rev-vdW-DF2 gives CNH2 on Ru(10-15) a total net Bader charge summed over the adsorbate atoms of -0.49 e, a work function shift on adsorption at 1 adsorbate per 1.35 nm² of -0.33 eV and a maximum harmonic vibrational wavenumber of the adsorbate of 3390 1/cm.